DFT results

r²SCAN+rVV10 gives an F atom (bonded to C; one of 5 alike) of intact adsorbed hexafluoroacetylacetone (enol) on bare anatase TiO2(101) (coverage 0.86 per nm²) (remark: at best metastable, as a reacted form is lower) an interatomic distance between bonded F and C atoms of 1.33 angstrom and a height z (z = 0 at the top heavy atom of the adsorbate-free surface) of 3.3 angstrom.